When YTaAs (I4/mmm, tetragonal) is calculated with BEEF-vdW, the cell volume per atom is 20.6 Å³/atom.

When Ta3TiRh2 (P4mm) is calculated with DFT-HSE06 (remark: without LO-TO splitting), the highest optical phonon frequency at Γ is 272 cm-1.

When LuInN$_{2}$ (I4$_{1}$/amd, tetragonal) is calculated with DFT-PBEsol, the G$_{H}$ is 108.9 GPa, the Young's modulus E in the Hill approximation is 271.7 GPa, the elastic constant C$_{11}$ is 302.0 GPa, the elastic constant C$_{12}$ is 95.97 GPa and the elastic constant C$_{13}$ is 126.2 GPa.

When TiMoCu2 (Imm2) is calculated with DFT-PBEsol, the calculated E$_{gap}$ is 0.00 eV.